Computed values

At the PBE level, TiNb (Pm-3m) shows a density of states within about 0.4 eV of the Fermi level of 1.825 states/eV per atom and an energy of mixing from Nb and Ti in the Im-3m structure of 26.05 meV/atom.
At the r2SCAN level, a Hf(La) center in La2Zn17 (R-3m, rhombohedral) (1 of 4 replaced) shows a lattice constant a of 8.935 Å, a lattice constant c of 13.04 Å, a mean distance from the doped site to its 19 nearest neighbours of 3.232 Å and a change in volume per atom of -2.813 %.
According to r²SCAN+rVV10, a Mo(i)× center in ordered MoS1.5Te0.5 (P3m1, trigonal) (supercell of 24 atoms) (remark: doubtful: the moment doesn't fit the electron count, so bands are partly filled on this k-mesh) has a net spin moment of the cell of 0.872 μB and a largest spin moment on one atom of 0.392 μB.
According to PBE, a 2D form of antimony tritelluride (Sb2Te3) has a lattice constant a of 4.312 Å and a height between the outermost atoms of 7.419 Å.
According to r2SCAN, the (11-20) surface of InAl4P5 (R3m) (7.8 Å film) has an ionization potential of 5.9 eV.
According to PBE, Li2TaNbO6 (R-3, rhombohedral) has an electron effective mass of 0.63 m_e.
At the PBE+D3(BJ) level, a 2D form of HfTaSe4 (C2/m, monoclinic) (2-layer slab) shows a work function of 4.8 eV.
At the PBE level, a 2D form of boron nitride (BN) (P-6m2, hexagonal) (1L nanosheet) shows an ionization potential of 5.8 eV.